When a surface Co atom (bonded to 9 Co, and to C of the adsorbate; level with the adsorbate-free surface's top heavy atom) beside intact adsorbed benzotriazole on pristine Co(0001) (areal coverage of 1.19 per square nanometer) is calculated with RPBE ΔSCF on r2SCAN+rVV10 geometries (remark: its lab check passed, but had no case like this; about the mean of a spin-split line), the Co 2p3/2 relative binding energy (substrate line set to zero) is -0.19 eV.